DFT results

[HSE06 on r²SCAN geometries] amorphous In-Ga-Zn-O (In:Ga:Zn = 2:2:1), Ga atom (bonded to 5 O at 1.93 to 1.96 Å), non-defective cell, melt-quench realization 8 (remark: such values missed their lab check; a learned potential made the glass): C_Q(⁷¹Ga) = 21.4 MHz
[r²SCAN+rVV10] amorphous Ta2O5 with 4.7 OH per nm², reaction C3H9Si* + H2 → C3H10Si + H* at a full inhibitor layer of (dimethylamino)trimethylsilane (bound by SiMe3(NMe2) + H* → SiC3H9* + C2H7N; 3.9 per nm²), 1.27 nm² cell (remark: this method missed its lab check on layers' densities and losses; one patch of a glass that a learned potential made; the slab has a lower form): reaction barrier from the adsorbed state = 2.34 eV, apparent activation energy relative to the separated reactants = 2.28 eV, reaction energy from the separated reactants to the adsorbed products = 0.91 eV, overall energy change of reaction from isolated reactants to isolated products = 1.45 eV, overall energy change from isolated reactants to isolated products (with annealing of the surface) = 1.33 eV, desorption energy of the gaseous by-product = 0.54 eV
[r²SCAN+rVV10//rev-vdW-DF2] CH3N(CH3)CH2CHN(CH3)CH3(a) → CH3N(CH3)CH2CHN(CH2)CH3(a) + H(a) on CoAl(110)-Al/Co (remark: the same calculation in rev-vdW-DF2 missed its lab check; the slab's lower magnetic state isn't used): E_a from the adsorbed reactant = 0.43 eV
[LAK on r²SCAN geometries] amorphous InGaZnO4 of low density (5.53 g/cm³), O atom (bonded to 1 In and 2 Ga at 1.84 to 2.32 Å), defect-free, quenched sample 2 (remark: such values missed their lab check; a learned potential made the glass): ¹⁷O quadrupolar coupling constant C_Q = 5.45 MHz
[transition-state theory on rev-vdW-DF2//r²SCAN+rVV10] clean (110) surface of molybdenum, H2 adsorbed on a full inhibitor layer of diethyl sulfide (bound by Et2S → C2H5S* + C2H5*; 2.6 per nm²), 1.54 nm² supercell, gas pressure 10 Pa (remark: r2SCAN+rVV10 missed its lab check on layers' densities and losses; the reference surface relaxed to a lower form): base-10 logarithm of the equilibrium fractional coverage of the intact adsorbate at 250 °C, without reactions = -6.7
[scalar-relativistic r²SCAN] isolated system of one neutral barium atom and one neutral lanthanum atom, lowest-energy electronic solution found, classical scattering integral over the repulsive part of the pair potential, energy as E_CM (remark: not checked against measurements): momentum-transfer cross section at 100 eV = 6.69 Å², momentum-transfer cross section at 300 eV = 4.07 Å², momentum-transfer cross section at 1000 eV = 2.17 Å², momentum-transfer cross section at 3000 eV = 1.15 Å²
[harmonic transition-state theory on r²SCAN+rVV10//rev-vdW-DF2] RuO4* ⟶ RuO3* + O* dissociation on the mixed Ru/Si-terminated (110) facet of RuSi (CsCl type) (remark: the same calculation in rev-vdW-DF2 missed its lab check on barriers; the surface itself rearranges; a reactant or product has no intact minimum): log10 k_f(200 °C) in s⁻¹ = 4.1, log10 k_f(300 °C) in s⁻¹ = 5.7, log10 k_f(400 °C) in s⁻¹ = 6.9, base-10 logarithm of the reactive sticking coefficient at 300 °C = 0.0
[r²SCAN molecular dynamics] bare W(100), one impact of a neutral 15 eV He atom, incident along the normal, on a line that passes 1.81 Å from W at the top and 1.89 Å from W at the top, slab at 0 K, at the moment of the greatest force on the projectile (remark: one trajectory, not a mean): projectile force F_proj = 26.4 eV/Å, distance between the projectile and the nearest W atom = 1.25 Å, depth z of the projectile (z = 0 at the topmost host atom, z > 0 below) = 5.55 Å, projectile kinetic energy E_k = 1.98 eV
[r²SCAN+rVV10] perovskite SrTiO3 with 1 Hf for Ti in 4 formula units, (001) film at 0% biaxial strain, space group P1 (remark: not checked against measurements; for one orientation of the dopants): effective coordination number of Hf = 6, largest deviation of Hf from its ideal lattice site = 0.03 Å, average bond length at the Ti sites = 1.950 Å, length of the shortest bond to any titanium atom = 1.862 Å, effective coordination number of Ti = 5.7, largest deviation of Ti from its ideal lattice site = 0.13 Å
[HSE06 on r²SCAN+rVV10 geometries] yttrium-doped ZrO2 in the polar Pca2_1 phase, Y on 6.25% of cation sites with compensating V_O on 1.56% of O sites, (001) film, ε_xx = ε_yy = +2%, single SQS cell (Zr30Y2O63), lowest unconstrained switching pathway found, 32 f.u. switched (remark: not checked against measurements; the path passes a structure below both polar states): polarization switching barrier = 1.1 meV per formula unit
[RPBE] dangling bond of a carbon antisite (top-layer silicon site, bonded to three carbon atoms) near the polar-face 4H-SiC–SiO2 interface of model 4, 0.9 Å into the 4H-SiC from interface 1, the Si face, (0001), of 4H-SiC against SiO2, total charge 0, reaction: C-H + HF → C-F + H2 (remark: one path at one site in one model; an end point may not be fully relaxed; more than one step, with one saddle converged; a lower spin state wasn't relaxed; not checked against measurements): energy of the transition state with respect to a lone neutral passivated site and a free HF molecule = 4.76 eV
[PBE0-D3(BJ)] gas-phase reaction VCl3(OiPr) → VCl3 + OiPr (remark: not checked against measurements): bond dissociation energy at 298 K (as an enthalpy) = 314.1 kJ mol⁻¹, reaction entropy at a temperature of 298 K and a pressure of 1 bar = 182 J/(mol K)